Computed values

Ba3Ti2O6 [I4/mmm] by DFT-PBEsol → density of states within about 0.4 eV of the Fermi level 0.424 states/eV per atom
ordered Mg0.8Cd0.2Te [R3m], (11-20) slab, film thickness 6.8 Å by SCAN → electron affinity 3.24 eV
Nb2V3Ru [Cmmm] by AM05 (remark: doubtful: it includes the strain energy of another functional's geometry) → formation energy -0.12 eV/atom
TiPt3 [I4/mmm], (100) slab, film thickness 9.7 Å by DFT (LDA) (remark: doubtful: it includes the strain energy of another functional's geometry) → surface energy 2.75 J/m2
CaRh2B2 [Fddd] by DFT (LDA) → density of states within about 0.2 eV of the Fermi level 0.203 states/eV per atom
ordered Sc0.75In0.25N [Pmmn], (001) slab, film thickness 12.7 Å by DFT-PBEsol → work function 4.42 eV
MgScRhPd, thin film exposing the (110) face, t ≈ 11 Å, outermost Mg atoms replaced with Ag by DFT-r2SCAN → work function 4.09 eV
La2Pd2O5 [P42/m], (101) surface, 8.5 Å film by WC → electron affinity 3.81 eV
Fe5CoPt4 [Pmmm], (110) surface, 4.3 Å film by PET-OMat-S (machine-learned potential) → surface energy 1.71 J/m2
LaCu2InO4 [P-3m1], (11-20) slab, film thickness 7.2 Å by DFT-HSE06 → electron affinity 2.89 eV
SrOs2O6 [P-31m], (10-11) slab, film thickness 10.2 Å by DFT-PBEsol → work function 4.27 eV
SrRuCoAs2 [I-4m2], neutral Ru-on-Co antisite, 25-atom cell by DFT-PBEsol → density of states within about 0.4 eV of the Fermi level 0.462 states/eV per atom
Y3PSb2 [I4/mmm], (001) slab, film thickness 8.9 Å by DFT-HSE06 → work function 4.21 eV
Ca2Bi2Te3SeBr2 [Cm] by r2SCAN+D3(BJ) (remark: doubtful: it includes the strain energy of another functional's geometry) → formation energy -1.24 eV/atom
Fe6BSiGe [P-6] by SevenNet-0 (machine-learned potential) → formation energy -0.33 eV/atom
PdCu [R-3m], (11-20) slab, film thickness 9.4 Å by HISS (remark: doubtful: it includes the strain energy of another functional's geometry) → surface energy 1.49 J/m2